Compound & Symmetry & System & Functional & Remark & Result \\
\hline
Cu2ZnSiSe4 (copper zinc silicon selenide) & Pmn2_1, no. 31 & - & LDA & - & 50th-percentile optical transition energy 4.128 eV \\
MnPd2Li & Fm-3m, no. 225 & - & LDA (VWN) & - & magnetic moment per atom 1.1 μ_B/atom \\
CdSnCl6 & P312, no. 149 & - & PBEsol+D3 & - & bulk modulus B 43 GPa \\
TiInBr6 & R-3, no. 148 & - & SevenNet-l3i5 (machine-learned potential) & - & min. optical phonon freq. at Γ (imag. as negative) 43.06 1/cm \\
W3Se4 & R-3, no. 148 & - & r2SCAN & - & calculated energy gap 0.0 eV \\
MoPt3 & Pm-3m, no. 221 & +0.75% biaxial strain in the (001) plane & PBEsol & - & magnetic moment per atom 0.4 μ_B/atom \\
PtO2 (platinum dioxide) & - & 2D sheet, on the lattice of SnO2 & PBEsol & - & average nearest-neighbour interatomic distance 2.044 Å; vertical distance between the top and bottom atoms 1.750 Å; average nearest-neighbor distance at the 6-coordinate Pt site 2.044 Å \\
Pb4TiRuO8 & Cmmm & - & LAK & doubtful: it includes the strain energy of another functional's geometry & ΔEf -1.8 eV per atom \\
V2PSe2 & R-3m, no. 166 & - & r2SCAN+D3(BJ) & - & average DOS within approximately ±0.2 eV of the Fermi level 0.781 states/eV per atom \\
NaIn4I5 & R-3m & - & PET-OMat-S (machine-learned potential) & - & ΔEf -0.7 eV per atom \\
In2Al6As7Sb & P3m1 & - & HSE06 & doubtful: it includes the strain energy of another functional's geometry & ΔEf -0.5 eV per atom \\
Hf6PtAl2 & P-62m, no. 189 & +1.6% uniaxial strain along [1-100] & PBEsol & - & average DOS within approximately ±0.2 eV of the Fermi level 0.863 states/eV per atom; energy relative to the unstrained structure 2.381 meV per atom; axial stress under uniaxial loading (tensile positive) 2.515 GPa \\
AgAuS2 & C2/m, no. 12 & - & rev-vdW-DF2 & - & ΔEf -0.1 eV per atom \\
Sb2Te3 (antimony telluride) & R-3c, no. 167 & +2% uniaxial strain along [1-100], other dimensions held & HSE06 & - & energy relative to the unstrained structure 0.211 meV per atom; axial stress under uniaxial loading (tensile positive) 0.250 GPa \\
Fe3Co3Ni2 & Immm, no. 71 & - & PBEsol & - & ΔEf 0.0 eV per atom \\
GdIn4 & P2_1/m, no. 11 & - & r2SCAN & doubtful: it includes the strain energy of another functional's geometry & ΔEf -0.4 eV per atom \\